Calculated properties

| compound | space group | case | theory | remark | formation energy [eV] |
|---|---|---|---|---|---|
| tetragonal PtRh2LaB | P4/mmm | neutral Vac_B, 30-atom cell, μi = μi(pure element) | PET-OMAD-S (machine-learned potential) | - | 0.5 |
| Ca2AgGa3Al4 | P-4m2 | neutral Al interstitial, 30-atom cell, from the pure elements | r2SCAN+SOC | doubtful: it includes the strain energy of another functional's geometry | 2.0 |
| Ga3BAs4 | P1 | neutral Ga vacancy (site 3 of 3), 32-atom cell, from the pure elements | LDA | doubtful: it includes the strain energy of another functional's geometry | 2.9 |
| tetragonal manganese gallium oxide (MnGa2O4) | I-4 | neutral Vac_Ga (site 1 of 2), 35-atom cell, μi = μi(pure element) | mBEEF | doubtful: it includes the strain energy of another functional's geometry | 5.7 |